{"compound": "Cu3Ag5", "space_group": "C2/m, monoclinic", "method": "MEAM (force field)", "shear modulus (Hill average) [GPa]": 43.26, "Young's modulus (Hill average) [GPa]": 116.3, "Poisson's ratio (Hill average)": 0.345, "longitudinal speed of sound in a polycrystal [km/s]": 4.225, "transverse speed of sound in a polycrystal [km/s]": 2.057, "elastic Debye temperature [K]": 280.1}